DFT results

F4SnSr (#129) by r2SCAN+rVV10 → heat of formation -3.33 eV atom⁻¹
HgTiO3 (mercury titanate) (#12) by r2SCAN meta-GGA → heat of formation -2.14 eV atom⁻¹
K2Bi2Ta2WO12 (Aea2) by r2SCAN meta-GGA → heat of formation -2.39 eV atom⁻¹
Bi4SrTe3 (#221) by r2SCAN meta-GGA → heat of formation -0.51 eV atom⁻¹
O7PSSb (#1) by r2SCAN meta-GGA → heat of formation -1.69 eV atom⁻¹
TlOH·H2O (#7) by rev-vdW-DF2 → heat of formation -0.93 eV atom⁻¹
Cl4LiOTa (#12) by r2SCAN+rVV10 → heat of formation -2.07 eV atom⁻¹
ScZr2Sn (Cmcm) by r2SCAN meta-GGA → heat of formation -0.41 eV atom⁻¹
C4MoSc2Ta (#10) by r2SCAN meta-GGA → heat of formation -0.63 eV atom⁻¹
PbTa2O6 (lead metatantalate) (#162) by HSE06 hybrid DFT → heat of formation -2.59 eV atom⁻¹
Br2ClO6Sc (#5) by DFT-LDA → heat of formation -0.86 eV atom⁻¹
Cs3Ge4Pt (#132) by r2SCAN+rVV10 → heat of formation -0.20 eV atom⁻¹
AsCl6Cs (#1) by r2SCAN+rVV10 → heat of formation -1.10 eV atom⁻¹
Mo2N (dimolybdenum nitride) (#194) by DFT (PBEsol) → heat of formation -0.41 eV atom⁻¹; vs lab value: Mo2N (phase not stated): formation enthalpy -19.5 kcal/mol (298.15 K, combustion calorimetry)
Ba2MgMoN4 (#82) by r2SCAN meta-GGA → heat of formation -0.98 eV atom⁻¹
LiO6VW (#146) by r2SCAN+rVV10 → heat of formation -2.43 eV atom⁻¹
Y2Ge2NH (R3m) by r2SCAN meta-GGA → heat of formation -1.01 eV atom⁻¹
ZrGe (Fm-3m) by r2SCAN+rVV10 → heat of formation -0.88 eV atom⁻¹
Co2FeLiO4 (#121) by r2SCAN meta-GGA → heat of formation -1.52 eV atom⁻¹
GeCl2 (germanium dichloride) (#60) by rev-vdW-DF2 → heat of formation -0.93 eV atom⁻¹
LuInGa2O6 (Pna21) by r2SCAN meta-GGA → heat of formation -2.45 eV atom⁻¹
BaI8Sn3 (#166) by r2SCAN+rVV10 → heat of formation -0.87 eV atom⁻¹
Ba3CaTi4O12 (Amm2) by r2SCAN meta-GGA → heat of formation -3.40 eV atom⁻¹
CdHg2I6 (#21) by rev-vdW-DF2 → heat of formation -0.35 eV atom⁻¹